## aqueous cleavage of the B-O bond of [B(OH)3-OSiH3]⁻ (a cluster model of borosilicate glass) by acid hydrolysis with H3O⁺, 3 extra explicit H2O, [etchant] = 1 M, dissociative mechanism
r²SCAN-D4/SMD//B3LYP-D4 results
remark: this method missed its lab check; the change with temperature is unreliable
log10 of the Eyring rate per bond in s⁻¹ (80 °C, 1 mol/L of etchant): 7.7
log10 of the Eyring rate per bond in s⁻¹ (160 °C, 1 mol/L of etchant): 8.7

## Ge–H bond oxidation by peracetic acid (PAA) in water for the GeH(SiH₃)(OH)-H cluster model of SiGe, microsolvated by 3 additional waters, 1 mol/L etchant, concerted oxidation
r²SCAN-D4/SMD//B3LYP-D4 results
remark: this method missed its lab check; the change with temperature is unreliable; B3LYP-D4 and ωB97M-V disagree, so the saddle may be misplaced; ωB97M-V's barriers for Ge and SiGe are far above those from measured etch rates
log10 of the Eyring rate per bond in s⁻¹ (80 °C, 1 mol/L of etchant): 3.1

## Si–N bond cleavage by HF together with H₃O⁺ in the silicon nitride cluster model SiF₃-NHSi(OH)₃ in aqueous solution, 3 additional explicit water molecules, 1 M preassociated etchant, associative pathway
r²SCAN-D4/SMD//B3LYP-D4 results
remark: this method missed its lab check; the change with temperature is unreliable; ωB97M-V's Si-N barriers are far below those from measured etch rates
log10 of the Eyring rate per bond in s⁻¹ (80 °C, 1 mol/L of preassociated etchant): 6.2

## OH⁻-mediated Ga–P bond scission in the GaP model cluster Ga(OH)₂(H₂O)-PH₂ in water, hydrolytic pathway, 1 M etchant, 3 added explicit waters
ωB97M-V/C-PCM//B3LYP-D4 results
remark: this method missed its lab check; the change with temperature is unreliable; the metal has fewer neighbors than in many solids, so may react far more easily than its film; the metal may hold too few waters; ωB97M-V's barriers on metals are below measured ones
log10 of the Eyring rate per bond in s⁻¹ (80 °C, 1 mol/L of etchant): -0.3